Simulation summary

With r2SCAN+rVV10, we obtain for the (010) orthorhombic ordered Cd0.6Zn0.4Te0.2Se0.8 surface [No. 44] (CdSe-terminated, with Zn beneath and, on the other side, CdTe-terminated, with CdSe beneath) a mean surface excess energy per unit area of 0.44 J/m² and an average of the principal surface stresses (mean of both faces, tension positive) of 0.5 N/m.

Calculations on the (112) tetragonal Cu3SiO4 surface [No. 121] (terminated by half a layer of O, with Cu3Si beneath and, on the other side, terminated by half a layer of O, with 3 O beneath) with r2SCAN yield a mean surface excess energy per unit area of 0.73 J/m² and an average of the principal surface stresses (mean of both faces, tension positive) of 1.0 N/m.